{"compound": "tetragonal Cd₅Cu", "space_group": "P4/mmm", "method": "LDA", "average DOS within approximately ±0.2 eV of the Fermi level [states/eV per atom]": 0.362}
{"compound": "Cd2Al2S4Se", "space_group": "P-3m1", "method": "MS2", "theoretical band gap Eg [eV]": 0.85}